First-principles data

At the PBEsol level, the band of the Si-N stretch of NH2 bonded to Hf and Si (4 modes per cell) at the reacting site after the step N-HfCl3* + NH3 → N-HfCl2(NH2)* + HCl (earlier: HfCl4 binds at N-H and loses Cl as HCl) on β-Si₃N₄(0001) functionalized with NH₂ at 6.0/nm² and NH at 6.0/nm² (simulation cell of 1.5 nm²) (remark: such values missed their lab check in r2SCAN+rVV10; the product may have lower forms; less sure, as it couples to atoms that were held) shows a harmonic wavenumber (intensity-weighted mean) of 780 cm-1.
At the r²SCAN level, an O atom (neighbours Ga at 1.92 Å (which has 5 O), Ga at 1.95 Å (3 O), Zn at 2.04 Å (4 O), Ga at 2.14 Å (6 O); 2.47 Å from the defect) at an O vacancy holding two H (charge 0; as two H on metals; the missing O was bonded to 1 In, 1 Ga and 1 Zn; nearest metals Ga at 1.7 Å, Zn at 2.1 Å, In at 2.3 Å, Ga at 3.3 Å and Ga at 3.7 Å) in amorphous indium gallium zinc oxide with an atomic ratio of In:Ga:Zn = 1:4:1 (remark: such values missed their lab check; a learned potential made the glass) shows a quadrupole coupling C_Q of ¹⁷O of -2.29 MHz and a field-gradient asymmetry η of 0.70.
At the PBEsol + Landauer transport level, the L10 TiAl(101) / 2.9 O atoms per nm² / L10 TiAl(101) junction (written bottom/top, close-packed rows ∥, the two leads aligned with each other) (remark: the same calculation in r2SCAN missed its lab check on sharp joins of pure metals; an idealized interface; its magnetic state is unsure) shows a specific resistance of 1.68 fΩ m², a mean electron reflection probability of 59.4 % and a Landauer conductance per area of 0.3534 ×10¹⁵ S/m².
According to PBE0-D3(BJ)//ωB97X-D3(BJ), the pre-reaction complex of the gas-phase protolysis Ta(CH₃)₃Cl₂ + CH₃OH → Ta(CH₃O)(CH₃)₂Cl₂ + CH₄ (total electron spin 0) (remark: not checked against measurements) has an enthalpy at 298 K relative to the separated reactants of -25.4 kJ/mol.
At the DD-RSH-CAM level, Sc substituting for Al (Sc(Al)) in ordered Ga₀.₁₂₅Al₀.₈₇₅N (space group Cm) (alloy with ordered site occupancy, 2a crystallographic site with 4 adjacent nitrogen atoms, 1.90 Å away on average) (remark: less sure for a partly filled d or f shell) shows a transition level above valence band (+1/0) of 0.23 eV and a transition level below conduction band (+1/0) of 5.76 eV.
At the PBEsol level, Zr diffusion along the coincidence interface of Ru(0001) with Ti-terminated TiN(111) (matched at 16:13 surface cells, rotated by 13.9°, TiN strained by 0.3% and 0.3%) (remark: the same calculation in r2SCAN missed its lab check; an idealized interface) shows an energy of the substitutional Zr above the most stable state of Zr there of 0.00 eV and an energy of the pair of substitutional Zr and a vacancy on Ru sites above the most stable state of Zr there of 1.38 eV.
At the RPBE//rev-vdW-DF2 level, the reaction Cu(CF3C(O)CC(CF3)O)(vtms)* → Cu(vtms)* + CF3C(O)CC(CF3)O* on Al/Cu-terminated θ-CuAl2(101) (vtms: vinyltrimethylsilane, SiC5H12) (remark: a bond is so stretched that an adsorbate may be little more than its pieces; the saddle has no imaginary mode on a rigid slab) shows an activation barrier from the adsorbed reactant of 0.06 eV.
According to optB88-vdW//rev-vdW-DF2, MoCl₄ adsorbed on Si-terminated Mo₃Si(110) precovered with 5.9 I per nm² (A = 1.35 nm²) (remark: the same calculation in rev-vdW-DF2 missed its lab check on clean surfaces) has an adsorption energy (negative if bound) of -0.51 eV.
At the PBEsol level, Sb4 cluster on Cu(100) (most stable cluster geometry obtained, surface reaction not included) (remark: the same calculation in r2SCAN+rVV10 missed its lab check) shows a binding energy per atom against isolated adatoms (positive if bound) of 0.06 eV, an energy to detach one atom as an isolated adatom of 0.12 eV, a binding energy per atom against free atoms (positive if bound) of 4.08 eV and an energy to split into adsorbed clusters of 2 and 2 atoms of -0.11 eV.
According to HSE06 on r2SCAN+rVV10 geometries, 2H-MoS₂ (P63/mmc) substitutionally doped with bromine to 7.7×10²⁰ cm⁻³ (2.08% of the sulfur sites) (no SOC, bulk layered, periodic neutral dopants at the undoped r2SCAN+rVV10 lattice constants, 3m site) (remark: not checked against measurements) has a calculated band gap of the undoped host of 1.489 eV.
According to RPBE//rev-vdW-DF2, CH₃CH₂I(ads) → CH₃CHI(ads) + H(ads) on Ir(111) at an I precoverage of 4.8 nm⁻² (A = 1.03 nm²) (remark: the reactant is unbound in this method, so this means little) has an activation barrier from the adsorbed reactant of 1.41 eV.
At the HSE06 level, near-interface C_O plus H in an a-SiO₂/a-InGaZnO₄ stack (in the amorphous InGaZnO₄, 1.7 Å away from interface 1) (remark: one site in one model; shallow levels aren't counted; the passivant doesn't stay bonded at the defect; a nearby site is lower; a lower state of another sort isn't counted; includes a wider rearrangement of the stack; its depth differs with its charge) shows a stable charge across the gap of amorphous InGaZnO4 of 7 e.
According to r2SCAN+rVV10, rock salt Al0.67Sc0.33N with Zn on 8.33% of the cation sites and Ti on 8.33% of the cation sites (stress-free, one quasi-random Al24Sc16Ti4Zn4N48 cell) (remark: not checked against measurements) has a lattice constant a of 4.250 Å.
According to rev-vdW-DF2//r2SCAN+rVV10, the reaction NH2* → NH* + H* (decomposition of an adsorbed fragment; the group's H moves to a surface Si atom that is bonded to its site) at the two atoms of one dimer (Si-NH2 and bare Si) on 3C-SiC(001)-2×1, otherwise covered with H (surface supercell of 1.52 nm²) (remark: not checked against measurements; other bonds change too; the reference surface relaxed to a lower form) has a reaction energy of 1.76 eV.
According to r²SCAN, a Ga atom (bonded to 4 O; 2.48 Å from the defect) at interstitial H (charge -1; as a hydroxyl; nearest metals Ga at 2.4 Å, Ga at 2.5 Å, Ga at 2.8 Å, In at 2.9 Å and In at 3.2 Å) in amorphous In-Ga oxide (In:Ga = 1:2) (remark: not checked against measurements; a learned potential made the glass; metals trap two of the electrons, and in HSE06 such forms are almost never as stable as charge +1; includes a lasting rearrangement of the glass; without the cell's charged background, about 0.2 eV higher per unit of positive charge; with the core hole its sign may differ) has an initial-state Ga 1s binding-energy shift (relative to its element's mean in the defect-free film) of -0.48 eV and an initial-state Ga 1s binding-energy shift (relative to the same atom without the defect) of -0.03 eV.
At the HSE06 level, a P–F defect pair (P(N)–Fᵢ) in gallium nitride (GaN) (overall spin moment 1 μB when the defect charge is 0, 0 μB when it is -1) (remark: one charge is never the lowest (negative U); from an extrapolated curve; such barriers missed their lab check, and real ones can be far lower) shows a classical capture barrier from the configuration-coordinate curves (hole capture at charge -1) of 0.14 eV.
At the r2SCAN+rVV10 with HSE06 band edges level, Co substituting for Mo (Co(Mo)) in alpha-MoTe₂ (growth conditions chosen to minimise the dopant's formation energy, chemical potentials of 0 eV (Co) and -0.3 eV (Mo) referenced to the elements) (remark: a lower state may be missing; not checked against measurements) shows a formation energy with Fermi level at valence band top (charge -3) of 5.40 eV.
According to ωB97M-V with measured sublimation enthalpies and rev-vdW-DF2's formation energy of the solid, the reaction Sc(Me-amd)Cp2(g) + 3/2 SiCl4(g) → ScSi(s) + 1/2 SiCl2(g) + 7 C2H2(g) + N2(g) + 5 HCl(g) (Me-amd: N,N'-dimethylacetamidinate) (remark: this method missed its lab check) has a reaction enthalpy at 298 K of 21.58 eV.
According to harmonic transition-state theory on optB88-vdW//rev-vdW-DF2, the reaction Rh(CH2CHCH2)(CO)2* → Rh(CH2CHCH)(CO)2* + H* on Si-terminated MnP-type RhSi(011) (axes b < a < c) precovered with 3.8 CH2CHCH2 per nm² (A = 1.58 nm²) (remark: the same calculation in rev-vdW-DF2 missed its lab check on clean surfaces' barriers; the layer has a lower arrangement that the search missed; the barrier may be far too high, as the path may not begin at the reactant's lowest pose; the barrier may be too low, as DFT didn't follow the whole path; any barrier to entering the layer is left out; may be too fast, as any rise to the separated fragments isn't counted) has a log10 of the reaction probability per collision from the gas (300 °C, if the layer doesn't block it) of -3.6.
According to r²SCAN, Rh (space group Fm3̄m) (under [221] uniaxial tensile stress) (remark: past the first instability in r2SCAN) has a lowest phonon frequency (over a small supercell's wavevectors without the translations, negative if imaginary, at 8.8% tensile strain) of -1.31 THz.
At the HSE06 level, the oxygen vacancy near the interface between amorphous Al₂O₃ and ZnO(112̄0) (distance into ZnO from interface 2: 0.6 Å, first coordination shell of 1 Al and 3 Zn) (remark: one site in one model; a metastable level; this method missed its lab check) shows a transition level above valence band of ZnO (+1/0) of 2.29 eV, a transition level below conduction band of ZnO (+1/0) of 0.23 eV, a transition level above valence band of amorphous Al2O3 (+1/0) of 2.90 eV and a transition level below conduction band of amorphous Al2O3 (+1/0) of 2.54 eV.
At the r²SCAN level, O at a vacancy trap on the C sublattice of niobium carbide (NbC) (space group Fm3̄m) (O coordinated by 6 Nb) (remark: not checked against measurements) shows a binding energy of interstitial O to the vacancy (positive if they attract, without zero-point energy) of 4.55 eV and a binding energy of interstitial O to the vacancy (positive if they attract, with zero-point energy) of 4.55 eV.
At the rev-vdW-DF2 level, CH2 adsorbed on Al/Co-terminated CoAl(110) precovered with 7.7 CH3 per nm² (0.91 nm² cell) (remark: this method missed its lab check on clean surfaces) shows a formation energy (against CH4(g) and H2(g)) of 1.79 eV and a change in adsorption energy from the clean surface (positive if weaker) of 1.00 eV.
At the HSE06 level, In on Si's site near the interface of Si3N4 on Si(001) (3.9 Å into the Si from interface 1) (remark: one site in one model; shallow levels aren't counted) shows a stable charge with the Fermi level at the VBM of Si of 1 e and a stable charge with the Fermi level at the CBM of Si of -1 e.